a (111)-oriented YbPb3 surface [No. 221] (d_slab = 11.1 Å) was studied in HSE06, where its work function equals 3.6 eV.
a (010)-oriented ZrTa5C6 surface [No. 65] (d_slab = 6.7 Å) was studied in r²SCAN (remark: doubtful), where its work function equals 3.5 eV.
a (10-10)-oriented La2Ir surface [No. 164] (d_slab = 3.6 Å) was studied in r2SCAN+SOC, where its work function equals 2.9 eV.
Within BLYP, a sheet of ZrTiS2Se2 (remark: doubtful) is found to have a work function of 5.1 eV.
a (10-10)-oriented Sc2Ir3Zn surface [No. 164] (d_slab = 11.5 Å) was studied in optB86b-vdW, where its work function equals 4.0 eV.
Within PBEsol, the (100) surface of La5Ga2 [C2/c] (8.0 Å film) is found to have a work function of 2.6 eV.
a (100)-oriented MnCo surface [No. 51] (d_slab = 11.6 Å) was studied in LDA, where its work function equals 5.6 eV.
a (11-20)-oriented Ni2Cu2Al3 surface [No. 160] (d_slab = 4.0 Å) was studied in PBEsol, where its work function equals 4.4 eV.
a (100)-oriented MgAgCu2 surface [No. 139] (d_slab = 7.7 Å) was studied in LDA (remark: doubtful: the k-mesh, or the interpolation on it, may be too coarse), where its work function equals 3.9 eV.
a (110)-oriented V2MoMn surface [No. 225] (d_slab = 4.2 Å) was studied in optB86b-vdW, where its work function equals 4.6 eV.
a (100)-oriented Sr2Pd4As3 surface [No. 119] (d_slab = 6.4 Å) was studied in SCAN+rVV10, where its work function equals 3.9 eV.
a (0001)-oriented hexagonal Ti3Sn surface (d_slab = 7.0 Å) was studied in PBEsol, where its work function equals 4.3 eV.
a (110)-oriented Mg2Zn3Al2 surface [No. 12] (d_slab = 11.1 Å) was studied in PBEsol+D3(BJ), where its work function equals 3.7 eV.
Within PBEsol, a slab cut parallel to the (101) plane of AuCu8 (thickness ≈ 10 Å, indexed as {311} in the underlying cubic cell, Pd substituted for the outermost Cu) is found to have a work function of 4.8 eV.
a (100)-oriented ScPdCu surface [No. 63] (d_slab = 4.2 Å) was studied in r²SCAN, where its work function equals 4.1 eV.
a (010)-oriented AgGe2As3 surface [No. 9] (d_slab = 18.3 Å) was studied in vdW-DF-cx (remark: doubtful), where its work function equals 4.7 eV.
The (100) surface of ε1-Cu3Ge [Pmmn] (6.2 Å film) was studied in r²SCAN, where its work function equals 4.8 eV. Measurements on Cu3Ge (ε1 (orthorhombic), Pmmn) find a work function of 4.47 eV (film, epitaxial on c-plane sapphire, twinned, average over surface, KPFM).
Within optPBE-vdW, a (110)-oriented V3PdCu surface [No. 107] (d_slab = 6.4 Å) is found to have a work function of 4.8 eV.
Within r²SCAN, a (110)-oriented NbNi2Al surface [No. 123] (d_slab = 17.6 Å) is found to have a work function of 4.4 eV.
Within PBEsol, a (100)-oriented Cr5Co surface [No. 65] (d_slab = 7.9 Å) (remark: doubtful) is found to have a work function of 5.0 eV.
Within PBEsol, a (110)-oriented L21 MnRh2Al surface (d_slab = 4.2 Å) is found to have a work function of 4.8 eV.
Within HSE06, a (110)-oriented RhCo2Ni surface [No. 99] (d_slab = 3.6 Å) is found to have a work function of 4.2 eV.
a (110)-oriented Sc8AgGa2 surface [No. 12] (d_slab = 8.9 Å) was studied in PBEsol, where its work function equals 3.3 eV.
a (10-10)-oriented Pd3AgCu2 surface [No. 164] (d_slab = 4.7 Å) was studied in PBEsol, where its work function equals 5.0 eV.
a (001)-oriented K2IrCl2Br4 surface [No. 12] (d_slab = 11.7 Å) was studied in PBEsol, where its work function equals 5.8 eV.
Within r²SCAN, a (100)-oriented BaNiZnAs2 surface [No. 119] (d_slab = 8.2 Å) is found to have a work function of 3.9 eV.
Within LDA, a (110)-oriented ZrCoNiSn surface [No. 216] (d_slab = 8.8 Å) is found to have a work function of 4.2 eV.
Within LDA, a (001)-oriented Mn3Co2 surface [No. 15] (d_slab = 11.7 Å) (remark: doubtful) is found to have a work function of 4.3 eV.
Within PBEsol, the (100) surface of YNiAl2 [Cmmm] (10.4 Å film) is found to have a work function of 4.2 eV.
A (100) film of Pd7Ni5 (about 11 Å thick, with Cu for the outermost Ni) was studied in PBEsol, where its work function equals 5.1 eV.
Within HISS, a (10-10)-oriented Ta4Nb5 surface [No. 164] (d_slab = 4.0 Å) is found to have a work function of 3.9 eV.
a (110)-oriented WRu2Al surface [No. 123] (d_slab = 4.2 Å) was studied in r²SCAN, where its work function equals 4.9 eV.